Simulation summary

- hydroxylated α-cristobalite SiO2(101) (single silanols, 4.9 OH/nm²), O atom (in C3H8O2V; bonded to V) of the adsorbed product of the step O-VO(OiPr)2* → O-VHO(OiPr)* + Me2C=O (earlier: VO(OiPr)3 binds at O-H and loses OiPr as iPrOH), adsorbed at an areal density of 0.61/nm²: PBEsol ΔSCF on r2SCAN+rVV10 geometries (remark: its lab check passed, but had no case like this; the product may have lower forms) O 1s binding energy (referenced to the vacuum level of the adsorbate-free surface, calibrated to one measured line) 536.97 eV, O 1s binding energy shift relative to the substrate peak -0.97 eV
- AlN, aluminum-site gallium next to aluminum-site calcium (Ga_{Al}–Ca_{Al}), charge +1, spin 1, about C1 symmetry, nucleus: Ca with 5 N at 2.16 to 2.86 Å, part of the defect, 2.22 Å from the atom with the most spin: DD-PBE0 on HSE06 geometries (remark: the sign means little, as η is near 1) calcium-43 NQCC -3.85 MHz